Simulation summary

formula & space group & system & functional & remark & result \\
\hline
alpha-quartz SiO$_2$ & - & (0001) biaxial strain, ε = +0.75% & PBE+D4 & doubtful & m$_h$* (harmonic average over directions) 3.485 m_e \\
TiSi$_6$C$_7$ & R3m & (0001) biaxial strain, ε = -0.75% & GFN1-xTB (tight binding) & - & m$_h$* (harmonic average over directions) 1.394 m_e \\
Ga2AlN3 & Cc & - & DFT-PBE & - & m$_h$* (harmonic average over directions) 0.467 m_e \\
MgZnO2 & P-4m2 & +2.4% biaxial strain in the (001) plane & DFT-PBE & - & m$_h$* (harmonic average over directions) 0.810 m_e; total energy per atom referenced to zero strain 4.066 meV atom⁻¹; mean in-plane normal stress in the tension-positive convention 2.144 GPa \\